crystal  space group  system  method  result
Zr3SiC  Cmcm  As substituting for Si, 16.7% As  HSE  density of electronic states g(E) within roughly 0.4 eV on either side of the Fermi level 0.423 states/eV per atom
Cs2PbSbH(0 1 0) surface  P21/m  t_film = 11.6 Å  GGA-PBEsol  electron affinity 2.72 eV